- NaZn2GaO4 [I-42m]: r2SCAN atomic volume 12 Å³/atom
- C12H8N2O4Pd [P21/c]: r2SCAN+rVV10 atomic volume 10 Å³/atom